First-principles data

We ran PET-OMat-S (machine-learned potential) on monoclinic SrLaFeSnO6 (space group Pc) (remark: not the ground state) and found that its atomic volume is 13.2 Å3/atom. We ran MACE-MPA-0 (machine-learned potential) on Mn2Al2Si (space group P-3m1) and found that its stiffness matrix element C44 is 71.68 GPa, its VRH Poisson's ratio is 0.285, its longitudinal sound velocity v_l (polycrystalline) is 6.524 km s⁻¹, its polycrystalline shear wave velocity is 3.579 km s⁻¹ and its elastic Debye temperature θ_D is 488.1 K.